Simulation summary

Calculations on the (100) surface plane of Sc₃NiZn₂ (Cmmm) (11.6 Å film) with N12 yield a work function of 3.3 eV.

With DFT (PBEsol), we obtain for a neutral Ge vacancy (site 2 of 5) in Ge11Si (P31m) (72-atom cell, Ge-rich) a formation energy of 2.0 eV.

With hybrid DFT (HSE06), we obtain for K₂NaCuF₆ elpasolite a calculated widest gap near the Fermi level of 4.815 eV, a calculated gap between filled and empty levels of 3.917 eV and a largest spin moment on one atom of 1.217 μB.

Calculations on the (110) surface plane of LaPt₃Al₂ (Cmcm) (19.0 Å film) with SCAN+rVV10 yield a work function of 3.9 eV.

With BEEF-vdW, we obtain for Rb substituting for Sr (10-fold site) in Sr3TiO5 (I4/mcm) (1 in 12) a substitution energy of 3.3 eV.

Calculations on HfZrC₂ (P3̄m1) with DFT (PBEsol) yield a density of states within about 0.4 eV of the Fermi level of 0.155 states/eV per atom.

Calculations on CoAl (P2₁3) with DFT (LDA) (remark: doubtful: it includes the strain energy of another functional's geometry) yield a formation energy of -0.5 eV per atom. When CoAl (B2, Pm-3m) is measured, the formation enthalpy is -108.4 kJ/mol.

Calculations on ZrSnPtSe₄S₂ (Cm) with DFT (LDA) (remark: doubtful: it includes the strain energy of another functional's geometry) yield a formation energy of -0.7 eV per atom.

With mBEEF, we obtain for the (110) surface plane of MgZrPdCu (F4̄3m) (6.8 Å film) (remark: doubtful) a density of states within about 0.2 eV of the Fermi level of 0.582 states/eV per atom.

With r2SCAN+rVV10, we obtain for Zn substituting for In in InAl5P3Sb3 (P3m1) (1 in 4) (remark: doubtful: the moment doesn't fit the electron count, so bands are partly filled on this k-mesh) a net spin moment of the cell of 0.552 μB and a largest spin moment on one atom of 0.066 μB.

With PET-OMAD-S (machine-learned potential), we obtain for the neutral La self-interstitial in La₅Ag₂In (I4/mcm) (32-atom cell, from the pure elements) a formation energy of 0.5 eV.

With hybrid DFT (HSE06), we obtain for the (001) surface plane of Ni₂AuCu₈ (C2/m) (16.5 Å film) (remark: doubtful: it includes the strain energy of another functional's geometry) a surface energy of 1.9 J/m².

With M06-SX, we obtain for a substitutional Al impurity at the Pb site in scrutinyite (PbO₂) (1 in 8) a calculated widest gap near the Fermi level of 1.113 eV, a calculated gap between filled and empty levels of 1.113 eV, a net spin moment of the cell of 1 μB and a largest spin moment on one atom of 0.469 μB. In the lab, undoped PbO2 (β, P42/mnm) shows an optical gap of 1.7 eV.

With DFT (r2SCAN), we obtain for the (100) surface plane of YRhAu₂ (I4̄m2) (6.2 Å film) a calculated band gap of 0.0 eV.

With PBEsol+DMFT, we obtain for RhCu2Al3 (P4/mmm) a largest lasting moment of a d shell in the paramagnet of 0.069 μB and a largest instantaneous moment of a d shell of 1.082 μB.

With DFT (r2SCAN), we obtain for the (010) surface plane of imiterite (Ag₂HgS₂) (15.7 Å film) an ionization energy of 5.6 eV.